ScGaN2 (space group P3m1), at 1.5 GPa by HSE06 hybrid DFT → calculated energy gap 3.40 eV
PdRh₆Fe (space group Pmm2) by HSE06 hybrid DFT (remark: not the ground state) → calculated energy gap 0.00 eV
K₄OBr₂ (space group I4/mmm), +1% uniaxial strain along [110] by vdW-DF-cx → calculated energy gap 1.13 eV
ZrSc₂SrO₆ (space group P4/mmm) by r2SCAN meta-GGA → calculated energy gap 1.69 eV